Calculated properties

We ran r2SCAN+rVV10 on TaFe3 (Fm-3m) (remark: doubtful: it includes the strain energy of another functional's geometry) and found that its energy of mixing from Ta and Fe in the Im-3m structure is -22.15 meV/atom.

When cubic Ta3Fe (Fm-3m) is calculated with PBEsol (remark: doubtful), the energy of mixing from Ta and Fe in the Im-3m structure is -5.224 meV/atom.